First-principles data

We ran hybrid DFT (HSE06) on Re2AlGaSi2 (P2_1/m, no. 11) and found that its energy difference ΔE with respect to the P4mm ordered configuration is 3.469 meV per atom.

We ran PET-OMAD-S (machine-learned potential) on LuScNb2Si2 (Ima2, no. 46) (remark: doubtful: the cells may differ in a second way, such as a distortion that only some of them made, so their differences needn't come from the stated change) and found that its energy difference ΔE with respect to the P4mm ordered configuration is -4.060 meV per atom.

When Ca2AlGaN2 (I-4m2, no. 119) is calculated with DFT (r2SCAN), the energy difference ΔE with respect to the P4mm ordered configuration is 4.999 meV per atom.

We ran rSCAN on K2Mg2SbBi (Pmma, no. 51) (remark: doubtful: it includes the strain energy of another functional's geometry) and found that its energy difference ΔE with respect to the P4mm ordered configuration is -0.377 meV per atom.

When Pb2CdSnS4 (P4/mmm, no. 123) is calculated with DFT (r2SCAN), the energy difference ΔE with respect to the P4mm ordered configuration is 14.60 meV per atom.